DFT results

cubic ZrBaO$_{3}$, Sr$_{\mathrm{Ba}}$ defect, 1 in every 8 substituted / RPBE / calculated largest eigenvalue gap in the neighborhood of the Fermi level 3.184 eV / calculated highest occupied to lowest unoccupied eigenvalue gap 3.184 eV [experiment: undoped ZrBaO3 (cubic perovskite, Pm-3m): band gap = 5.3 eV]
anti-CdI2-type Ti$_{2}$O / LAK / density of states within about 0.4 eV of the Fermi energy 0.344 states/eV per atom
TaBiSe$_{4}$ (P2/m) / PBE+D3(BJ) / average volume per atom 25.3 Å³ per atom
fluorite-type CoSi$_{2}$, neutral Co$_{\mathrm{Si}}$ defect, supercell size: 24 atoms / PBE / mean outward relaxation of the nearest neighbours around the defect -0.012 Å / largest displacement magnitude among host-lattice atoms 0.013 Å
Ti2NbN3 (I4/mmm), (001) surface, 6.4 Å film / PBE / WF 3.02 eV
Al$_{2}$GaPAs$_{2}$ (P3m1) / PBE / cell length a 4.004 Å / c-axis lattice parameter 9.795 Å
Sn$_{2}$Ti$_{2}$Te$_{3}$SSe$_{4}$, 2D form / PBEsol (remark: doubtful: the cells may differ in a second way, such as a distortion that only some of them made, so their differences needn't come from the stated change) / WF 5.19 eV
V$_{2}$CrAuO$_{7}$ (C2), neutral Va$_{\mathrm{O}}$ defect (next to 1 Au, 1 Cr and 1 V), supercell size: 33 atoms / PBEsol / total spin moment m$_{s}$ of the cell 9 μ_B / maximum site-projected spin moment 2.142 μ_B